Relaxed structures from a DFT study of MeOH adsorbed on bare 4H-SiC(11-20)

They can include metastable forms and reference structures, such as a clean host or a free molecule. Learned potentials proposed many of the starting structures, and made any amorphous part.

A slab (C57H4OSi56), relaxed in r2SCAN+rVV10 with the first 48 atoms held:
118
Lattice="10.6518 0 0 0 10.0683 0 0 0 26" pbc="T T F"
C 5.322 3.176 5
C 10.648 3.176 5
C 0.009 8.21 5
C 5.334 8.21 5
C 3.58 0.685 5.093
C 8.906 0.686 5.093
C 1.751 5.72 5.093
C 7.077 5.72 5.093
Si 0.177 4.915 5.233
Si 5.503 4.915 5.233
Si 5.154 9.95 5.233
Si 10.48 9.95 5.233
Si 3.742 2.418 5.278
Si 9.068 2.418 5.278
Si 1.589 7.452 5.278
Si 6.915 7.453 5.278
Si 2.654 0.008 6.533
Si 7.98 0.009 6.532
C 0.896 0.635 6.545
C 6.222 0.635 6.545
Si 0.884 2.519 6.497
Si 6.21 2.519 6.497
Si 2.677 5.043 6.533
Si 8.003 5.043 6.533
C 4.435 5.669 6.545
C 9.761 5.669 6.545
Si 4.447 7.553 6.497
Si 9.773 7.553 6.497
C 2.646 3.164 6.559
C 7.971 3.164 6.558
C 2.685 8.198 6.559
C 8.011 8.198 6.559
C 3.536 0.614 8.109
C 8.862 0.615 8.109
Si 3.553 2.506 8.117
Si 8.879 2.507 8.117
C 0.009 3.133 8.095
C 5.335 3.133 8.095
Si 0.018 5.021 8.114
Si 5.344 5.021 8.114
C 1.795 5.648 8.109
C 7.121 5.649 8.109
Si 1.778 7.54 8.117
Si 7.104 7.542 8.118
C 5.322 8.167 8.096
C 10.648 8.167 8.095
Si 5.313 10.055 8.114
Si 10.639 10.055 8.114
C 0.886 0.618 9.645
C 6.213 0.618 9.641
Si 0.882 2.512 9.646
Si 6.21 2.514 9.643
C 2.659 3.145 9.648
C 7.986 3.144 9.645
Si 7.996 5.031 9.645
C 9.773 5.65 9.646
C 4.444 5.651 9.645
Si 4.443 7.546 9.642
Si 9.777 7.545 9.644
C 2.668 8.175 9.647
C 7.999 8.178 9.642
Si 2.66 10.061 9.644
Si 7.991 10.063 9.643
Si 2.665 5.033 9.653
C 3.54 0.62 11.182
C 8.863 0.614 11.178
Si 3.553 2.514 11.175
Si 8.882 2.506 11.172
C 0.01 3.131 11.195
C 5.335 3.136 11.193
Si 0.02 5.022 11.181
Si 5.344 5.024 11.174
C 1.796 5.643 11.196
C 7.122 5.648 11.182
Si 1.779 7.539 11.189
Si 7.104 7.54 11.167
C 5.322 8.166 11.189
C 10.649 8.165 11.188
Si 5.312 10.052 11.162
Si 10.64 10.05 11.176
C 6.221 0.639 12.726
C 7.973 3.164 12.732
C 4.431 5.667 12.745
C 9.767 5.668 12.749
C 2.672 8.187 12.73
C 8.009 8.194 12.72
Si 2.65 10.059 12.734
Si 7.982 0.007 12.75
C 0.896 0.631 12.752
Si 0.879 2.515 12.797
Si 6.214 2.519 12.782
C 2.646 3.155 12.751
Si 8.011 5.041 12.759
Si 2.663 5.054 12.798
Si 4.436 7.554 12.779
Si 9.778 7.553 12.785
Si 3.729 2.39 14.025
Si 9.077 2.422 14.01
Si 5.495 4.901 14.043
Si 6.922 7.445 13.997
Si 5.177 9.947 14.028
Si 10.461 9.925 14.05
Si 0.207 4.94 14.065
C 8.899 0.689 14.191
C 7.066 5.71 14.197
Si 1.667 7.524 14.176
C 3.564 0.628 14.25
C 0.001 3.188 14.289
C 5.31 3.153 14.283
C 1.776 5.734 14.261
C -0.001 8.194 14.262
C 5.347 8.213 14.282
H 2.941 9.255 15.263
O 2.49 8.375 15.552
H 4.144 7.551 16.489
C 3.095 7.745 16.712
H 2.553 6.819 16.878
H 2.978 8.423 17.553

A slab (C57H4OSi56), relaxed in r2SCAN+rVV10 with the first 48 atoms held:
118
Lattice="10.6518 0 0 0 10.0683 0 0 0 26" pbc="T T F"
C 5.322 3.176 5
C 10.648 3.176 5
C 0.009 8.21 5
C 5.334 8.21 5
C 3.58 0.685 5.093
C 8.906 0.686 5.093
C 1.751 5.72 5.093
C 7.077 5.72 5.093
Si 0.177 4.915 5.233
Si 5.503 4.915 5.233
Si 5.154 9.95 5.233
Si 10.48 9.95 5.233
Si 3.742 2.418 5.278
Si 9.068 2.418 5.278
Si 1.589 7.452 5.278
Si 6.915 7.453 5.278
Si 2.654 0.008 6.533
Si 7.98 0.009 6.532
C 0.896 0.635 6.545
C 6.222 0.635 6.545
Si 0.884 2.519 6.497
Si 6.21 2.519 6.497
Si 2.677 5.043 6.533
Si 8.003 5.043 6.533
C 4.435 5.669 6.545
C 9.761 5.669 6.545
Si 4.447 7.553 6.497
Si 9.773 7.553 6.497
C 2.646 3.164 6.559
C 7.971 3.164 6.558
C 2.685 8.198 6.559
C 8.011 8.198 6.559
C 3.536 0.614 8.109
C 8.862 0.615 8.109
Si 3.553 2.506 8.117
Si 8.879 2.507 8.117
C 0.009 3.133 8.095
C 5.335 3.133 8.095
Si 0.018 5.021 8.114
Si 5.344 5.021 8.114
C 1.795 5.648 8.109
C 7.121 5.649 8.109
Si 1.778 7.54 8.117
Si 7.104 7.542 8.118
C 5.322 8.167 8.096
C 10.648 8.167 8.095
Si 5.313 10.055 8.114
Si 10.639 10.055 8.114
C 0.886 0.618 9.645
C 6.213 0.618 9.642
Si 0.882 2.512 9.646
Si 6.21 2.514 9.643
C 2.659 3.145 9.648
C 7.986 3.144 9.645
Si 7.996 5.031 9.645
C 9.773 5.65 9.646
C 4.444 5.651 9.644
Si 4.444 7.545 9.642
Si 9.778 7.545 9.645
C 2.668 8.175 9.647
C 7.999 8.177 9.642
Si 2.66 10.061 9.643
Si 7.99 10.063 9.642
Si 2.665 5.033 9.653
C 3.541 0.621 11.18
C 8.862 0.613 11.178
Si 3.554 2.515 11.175
Si 8.881 2.506 11.171
C 0.009 3.132 11.195
C 5.335 3.136 11.193
Si 0.02 5.022 11.181
Si 5.343 5.025 11.174
C 1.797 5.643 11.196
C 7.122 5.648 11.182
Si 1.781 7.538 11.189
Si 7.104 7.54 11.167
C 5.322 8.165 11.189
C 10.65 8.165 11.19
Si 10.639 10.05 11.174
Si 5.313 10.051 11.163
C 0.897 0.631 12.748
C 6.219 0.64 12.728
C 7.972 3.163 12.731
C 4.431 5.666 12.745
C 9.765 5.667 12.748
C 2.676 8.189 12.727
C 8.011 8.193 12.719
Si 2.651 10.06 12.727
Si 7.979 0.006 12.75
Si 0.879 2.516 12.796
Si 6.213 2.519 12.783
C 2.645 3.154 12.752
Si 8.009 5.041 12.758
Si 2.663 5.055 12.8
Si 4.439 7.552 12.784
Si 9.778 7.552 12.788
Si 3.727 2.388 14.028
Si 9.077 2.422 14.009
Si 5.493 4.902 14.047
Si 6.924 7.443 13.998
Si 5.178 9.942 14.032
Si 10.458 9.925 14.041
Si 0.206 4.94 14.063
C 8.898 0.69 14.19
C 7.067 5.707 14.197
Si 1.671 7.531 14.17
C 3.558 0.622 14.255
C 0.001 3.188 14.289
C 5.308 3.151 14.284
C 1.771 5.739 14.257
C 5.353 8.211 14.278
C 10.65 8.195 14.267
H 2.92 9.336 15.186
O 2.542 8.398 15.489
C 2.105 8.365 16.866
H 1.19 8.946 16.984
H 1.923 7.323 17.116
H 2.912 8.765 17.475

A slab (C57H4OSi56), relaxed in r2SCAN+rVV10 with the first 48 atoms held:
118
Lattice="10.6518 0 0 0 10.0683 0 0 0 26" pbc="T T F"
C 5.322 3.176 5
C 10.648 3.176 5
C 0.009 8.21 5
C 5.334 8.21 5
C 3.58 0.685 5.093
C 8.906 0.686 5.093
C 1.751 5.72 5.093
C 7.077 5.72 5.093
Si 0.177 4.915 5.233
Si 5.503 4.915 5.233
Si 5.154 9.95 5.233
Si 10.48 9.95 5.233
Si 3.742 2.418 5.278
Si 9.068 2.418 5.278
Si 1.589 7.452 5.278
Si 6.915 7.453 5.278
Si 2.654 0.008 6.533
Si 7.98 0.009 6.532
C 0.896 0.635 6.545
C 6.222 0.635 6.545
Si 0.884 2.519 6.497
Si 6.21 2.519 6.497
Si 2.677 5.043 6.533
Si 8.003 5.043 6.533
C 4.435 5.669 6.545
C 9.761 5.669 6.545
Si 4.447 7.553 6.497
Si 9.773 7.553 6.497
C 2.646 3.164 6.559
C 7.971 3.164 6.558
C 2.685 8.198 6.559
C 8.011 8.198 6.559
C 3.536 0.614 8.109
C 8.862 0.615 8.109
Si 3.553 2.506 8.117
Si 8.879 2.507 8.117
C 0.009 3.133 8.095
C 5.335 3.133 8.095
Si 0.018 5.021 8.114
Si 5.344 5.021 8.114
C 1.795 5.648 8.109
C 7.121 5.649 8.109
Si 1.778 7.54 8.117
Si 7.104 7.542 8.118
C 5.322 8.167 8.096
C 10.648 8.167 8.095
Si 5.313 10.055 8.114
Si 10.639 10.055 8.114
C 0.887 0.616 9.644
C 6.209 0.615 9.65
Si 0.883 2.509 9.643
Si 6.21 2.504 9.64
C 2.659 3.143 9.644
C 7.985 3.144 9.649
Si 2.668 5.03 9.643
Si 7.995 5.032 9.646
C 4.444 5.653 9.64
C 9.771 5.651 9.645
Si 9.774 7.547 9.646
Si 4.45 7.552 9.645
C 2.671 8.176 9.643
C 7.998 8.177 9.647
Si 2.666 10.063 9.646
Si 7.986 10.065 9.646
C 3.543 0.612 11.177
C 8.862 0.611 11.182
Si 3.547 2.496 11.169
Si 8.881 2.499 11.174
C 0.009 3.132 11.195
C 5.324 3.14 11.194
Si 0.016 5.021 11.176
Si 5.347 5.028 11.162
C 1.792 5.647 11.178
C 7.122 5.65 11.185
Si 1.778 7.542 11.171
Si 7.103 7.547 11.178
C 5.325 8.17 11.188
C 10.646 8.165 11.196
Si 5.322 10.059 11.206
Si 10.64 10.054 11.176
C 0.915 0.631 12.734
Si 6.218 2.487 12.725
C 2.655 3.166 12.72
C 7.964 3.163 12.742
Si 2.674 5.045 12.749
C 4.433 5.666 12.716
C 2.691 8.192 12.721
C 8.005 8.195 12.745
Si 2.676 0.004 12.758
Si 7.966 0.012 12.765
C 6.204 0.625 12.766
Si 0.888 2.514 12.787
Si 8.001 5.042 12.763
C 9.759 5.669 12.75
Si 4.46 7.569 12.789
Si 9.77 7.555 12.798
Si 3.652 2.381 14.045
Si 9.088 2.415 14.008
Si 5.489 5.013 14.048
Si 1.603 7.453 14.006
Si 6.893 7.459 14.028
Si 10.504 9.946 14.043
Si 0.187 4.919 14.056
C 3.602 0.662 14.18
C 8.941 0.69 14.171
C 1.763 5.718 14.197
C 7.093 5.714 14.228
C 0.011 3.182 14.285
C 5.272 3.225 14.306
C 0.021 8.207 14.288
C 5.312 8.19 14.281
Si 5.28 10.006 14.319
H 5.827 2.818 15.156
O 6.101 0.544 15.614
C 5.779 0.16 16.945
H 5.766 9.14 17.047
H 4.798 0.55 17.239
H 6.542 0.572 17.606

A slab (C57H4OSi56), relaxed in r2SCAN+rVV10 with the first 48 atoms held:
118
Lattice="10.6518 0 0 0 10.0683 0 0 0 26" pbc="T T F"
C 5.322 3.176 5
C 10.648 3.176 5
C 0.009 8.21 5
C 5.334 8.21 5
C 3.58 0.685 5.093
C 8.906 0.686 5.093
C 1.751 5.72 5.093
C 7.077 5.72 5.093
Si 0.177 4.915 5.233
Si 5.503 4.915 5.233
Si 5.154 9.95 5.233
Si 10.48 9.95 5.233
Si 3.742 2.418 5.278
Si 9.068 2.418 5.278
Si 1.589 7.452 5.278
Si 6.915 7.453 5.278
Si 2.654 0.008 6.533
Si 7.98 0.009 6.532
C 0.896 0.635 6.545
C 6.222 0.635 6.545
Si 0.884 2.519 6.497
Si 6.21 2.519 6.497
Si 2.677 5.043 6.533
Si 8.003 5.043 6.533
C 4.435 5.669 6.545
C 9.761 5.669 6.545
Si 4.447 7.553 6.497
Si 9.773 7.553 6.497
C 2.646 3.164 6.559
C 7.971 3.164 6.558
C 2.685 8.198 6.559
C 8.011 8.198 6.559
C 3.536 0.614 8.109
C 8.862 0.615 8.109
Si 3.553 2.506 8.117
Si 8.879 2.507 8.117
C 0.009 3.133 8.095
C 5.335 3.133 8.095
Si 0.018 5.021 8.114
Si 5.344 5.021 8.114
C 1.795 5.648 8.109
C 7.121 5.649 8.109
Si 1.778 7.54 8.117
Si 7.104 7.542 8.118
C 5.322 8.167 8.096
C 10.648 8.167 8.095
Si 5.313 10.055 8.114
Si 10.639 10.055 8.114
C 0.887 0.616 9.643
C 6.208 0.614 9.649
Si 0.883 2.51 9.643
Si 6.21 2.504 9.641
C 2.66 3.143 9.644
C 7.985 3.144 9.649
Si 2.668 5.03 9.643
Si 7.995 5.032 9.646
C 4.445 5.653 9.641
C 9.771 5.651 9.645
Si 9.774 7.547 9.646
Si 4.45 7.552 9.646
C 2.671 8.177 9.643
C 7.998 8.177 9.647
Si 2.666 10.063 9.646
Si 7.986 10.065 9.646
C 3.542 0.612 11.175
C 8.862 0.61 11.182
Si 3.547 2.497 11.17
Si 8.881 2.499 11.173
C 0.009 3.133 11.195
C 5.324 3.141 11.196
Si 0.017 5.022 11.175
Si 5.347 5.028 11.164
C 1.793 5.648 11.178
C 7.121 5.649 11.185
Si 1.78 7.542 11.172
Si 7.102 7.546 11.177
C 5.325 8.17 11.189
C 10.648 8.165 11.196
Si 5.321 10.06 11.207
Si 10.641 10.054 11.175
C 0.914 0.632 12.736
Si 6.216 2.483 12.726
C 2.655 3.168 12.721
C 7.963 3.161 12.74
C 4.434 5.667 12.72
C 9.759 5.668 12.749
C 2.692 8.194 12.724
C 8.006 8.194 12.744
Si 2.678 0.006 12.757
Si 7.962 0.012 12.761
C 6.2 0.621 12.765
Si 0.889 2.515 12.786
Si 2.675 5.046 12.751
Si 8.001 5.04 12.762
Si 4.463 7.572 12.792
Si 9.77 7.554 12.797
Si 9.085 2.415 14.006
Si 1.602 7.455 14.008
Si 6.896 7.453 14.026
Si 10.501 9.947 14.042
Si 3.65 2.386 14.051
Si 0.185 4.919 14.055
Si 5.492 5.01 14.051
C 3.608 0.667 14.174
C 8.933 0.688 14.175
C 1.76 5.719 14.197
C 7.097 5.71 14.229
C 0.008 3.18 14.284
C 5.274 3.223 14.309
C 0.018 8.208 14.29
C 5.319 8.189 14.285
Si 5.275 10.004 14.341
H 5.82 2.815 15.166
O 6.015 0.553 15.679
H 7.701 9.538 16.235
C 6.736 9.864 16.639
H 6.161 8.995 16.966
H 6.929 0.441 17.497

A slab (C57H4OSi56), relaxed in r2SCAN+rVV10 with the first 48 atoms held:
118
Lattice="10.6518 0 0 0 10.0683 0 0 0 26" pbc="T T F"
C 5.322 3.176 5
C 10.648 3.176 5
C 0.009 8.21 5
C 5.334 8.21 5
C 3.58 0.685 5.093
C 8.906 0.686 5.093
C 1.751 5.72 5.093
C 7.077 5.72 5.093
Si 0.177 4.915 5.233
Si 5.503 4.915 5.233
Si 5.154 9.95 5.233
Si 10.48 9.95 5.233
Si 3.742 2.418 5.278
Si 9.068 2.418 5.278
Si 1.589 7.452 5.278
Si 6.915 7.453 5.278
Si 2.654 0.008 6.533
Si 7.98 0.009 6.532
C 0.896 0.635 6.545
C 6.222 0.635 6.545
Si 0.884 2.519 6.497
Si 6.21 2.519 6.497
Si 2.677 5.043 6.533
Si 8.003 5.043 6.533
C 4.435 5.669 6.545
C 9.761 5.669 6.545
Si 4.447 7.553 6.497
Si 9.773 7.553 6.497
C 2.646 3.164 6.559
C 7.971 3.164 6.558
C 2.685 8.198 6.559
C 8.011 8.198 6.559
C 3.536 0.614 8.109
C 8.862 0.615 8.109
Si 3.553 2.506 8.117
Si 8.879 2.507 8.117
C 0.009 3.133 8.095
C 5.335 3.133 8.095
Si 0.018 5.021 8.114
Si 5.344 5.021 8.114
C 1.795 5.648 8.109
C 7.121 5.649 8.109
Si 1.778 7.54 8.117
Si 7.104 7.542 8.118
C 5.322 8.167 8.096
C 10.648 8.167 8.095
Si 5.313 10.055 8.114
Si 10.639 10.055 8.114
C 0.886 0.617 9.645
C 6.212 0.619 9.641
Si 0.883 2.513 9.646
Si 6.207 2.518 9.645
C 2.659 3.142 9.646
C 7.986 3.143 9.643
Si 2.672 5.03 9.646
Si 7.991 5.029 9.645
C 4.449 5.648 9.649
C 9.77 5.65 9.643
Si 4.447 7.538 9.641
Si 9.774 7.544 9.643
C 2.672 8.178 9.649
C 7.998 8.178 9.644
Si 2.662 10.065 9.646
Si 7.989 10.065 9.643
C 3.536 0.615 11.185
C 8.864 0.614 11.178
Si 3.555 2.512 11.177
Si 8.877 2.508 11.172
C 0.009 3.131 11.196
C 5.332 3.136 11.188
Si 0.016 5.02 11.175
Si 5.336 5.025 11.207
C 1.795 5.644 11.181
C 7.115 5.647 11.175
Si 1.776 7.533 11.173
Si 7.11 7.531 11.17
C 5.333 8.175 11.196
C 10.648 8.167 11.194
Si 5.31 10.062 11.164
Si 10.64 10.056 11.175
C 0.898 0.634 12.749
C 6.223 0.633 12.721
C 2.651 3.16 12.744
C 7.965 3.16 12.724
C 9.742 5.667 12.736
Si 4.441 7.517 12.727
C 2.694 8.195 12.74
C 8.002 8.203 12.721
Si 2.656 0.006 12.762
Si 7.982 0.012 12.751
Si 0.887 2.52 12.797
Si 6.194 2.537 12.792
Si 2.695 5.046 12.761
Si 7.979 5.041 12.757
C 4.457 5.655 12.765
Si 9.768 7.55 12.786
Si 3.76 2.419 14.027
Si 9.055 2.421 14.007
Si 0.155 4.913 14.042
Si 1.571 7.449 14.005
Si 7.007 7.42 14.051
Si 5.165 10.045 14.051
Si 10.472 9.953 14.055
C 3.56 0.675 14.229
C 8.897 0.685 14.197
C 1.723 5.723 14.175
C 7.05 5.702 14.174
C 5.338 3.154 14.285
C 10.639 3.175 14.289
Si 5.383 4.968 14.341
C 10.649 8.215 14.284
C 5.383 8.257 14.309
H 4.836 7.85 15.167
O 4.646 5.584 15.682
H 2.955 4.499 16.214
C 3.915 4.824 16.631
H 4.487 3.954 16.964
H 3.71 5.467 17.487

A slab (C57H4OSi56), relaxed in r2SCAN+rVV10 with the first 48 atoms held:
118
Lattice="10.6518 0 0 0 10.0683 0 0 0 26" pbc="T T F"
C 5.322 3.176 5
C 10.648 3.176 5
C 0.009 8.21 5
C 5.334 8.21 5
C 3.58 0.685 5.093
C 8.906 0.686 5.093
C 1.751 5.72 5.093
C 7.077 5.72 5.093
Si 0.177 4.915 5.233
Si 5.503 4.915 5.233
Si 5.154 9.95 5.233
Si 10.48 9.95 5.233
Si 3.742 2.418 5.278
Si 9.068 2.418 5.278
Si 1.589 7.452 5.278
Si 6.915 7.453 5.278
Si 2.654 0.008 6.533
Si 7.98 0.009 6.532
C 0.896 0.635 6.545
C 6.222 0.635 6.545
Si 0.884 2.519 6.497
Si 6.21 2.519 6.497
Si 2.677 5.043 6.533
Si 8.003 5.043 6.533
C 4.435 5.669 6.545
C 9.761 5.669 6.545
Si 4.447 7.553 6.497
Si 9.773 7.553 6.497
C 2.646 3.164 6.559
C 7.971 3.164 6.558
C 2.685 8.198 6.559
C 8.011 8.198 6.559
C 3.536 0.614 8.109
C 8.862 0.615 8.109
Si 3.553 2.506 8.117
Si 8.879 2.507 8.117
C 0.009 3.133 8.095
C 5.335 3.133 8.095
Si 0.018 5.021 8.114
Si 5.344 5.021 8.114
C 1.795 5.648 8.109
C 7.121 5.649 8.109
Si 1.778 7.54 8.117
Si 7.104 7.542 8.118
C 5.322 8.167 8.096
C 10.648 8.167 8.095
Si 5.313 10.055 8.114
Si 10.639 10.055 8.114
C 0.886 0.619 9.641
C 6.212 0.617 9.645
Si 0.881 2.518 9.645
Si 6.209 2.513 9.646
C 2.66 3.142 9.643
C 7.985 3.143 9.646
Si 2.665 5.029 9.646
Si 7.997 5.031 9.646
C 4.444 5.65 9.644
C 9.775 5.649 9.649
Si 4.448 7.544 9.643
Si 9.774 7.538 9.641
C 2.671 8.177 9.644
C 7.999 8.178 9.649
Si 2.663 10.064 9.643
Si 7.988 10.066 9.646
C 3.538 0.614 11.178
C 8.862 0.615 11.185
Si 3.551 2.508 11.172
Si 8.88 2.512 11.177
C 0.006 3.136 11.188
C 5.335 3.131 11.196
Si 0.01 5.026 11.207
Si 5.342 5.02 11.175
C 1.789 5.647 11.175
C 7.121 5.644 11.182
Si 1.784 7.531 11.17
Si 7.101 7.533 11.173
C 0.007 8.175 11.196
C 5.322 8.167 11.195
Si 5.314 10.056 11.175
Si 10.636 10.062 11.164
C 0.897 0.633 12.72
C 6.224 0.634 12.749
C 2.639 3.159 12.724
C 7.977 3.16 12.744
C 4.416 5.667 12.736
Si 9.767 7.517 12.726
C 2.677 8.202 12.721
C 8.02 8.195 12.741
Si 2.656 0.012 12.751
Si 7.982 0.006 12.762
Si 0.868 2.537 12.792
Si 6.213 2.52 12.797
Si 2.653 5.041 12.757
Si 8.021 5.046 12.761
C 9.783 5.655 12.765
Si 4.442 7.549 12.786
Si 3.729 2.42 14.008
Si 9.086 2.419 14.026
Si 5.481 4.913 14.042
Si 6.898 7.449 14.006
Si 1.681 7.42 14.051
Si 5.146 9.953 14.055
Si 10.491 10.045 14.051
C 3.571 0.685 14.197
C 8.886 0.675 14.229
C 1.724 5.702 14.174
C 7.049 5.722 14.174
C 0.012 3.155 14.285
C 5.312 3.174 14.289
Si 0.057 4.969 14.342
C 5.323 8.215 14.284
C 0.057 8.257 14.309
H 10.163 7.85 15.166
O 9.972 5.587 15.682
H 8.281 4.501 16.216
C 9.239 4.832 16.634
H 9.813 3.968 16.976
H 9.027 5.481 17.485
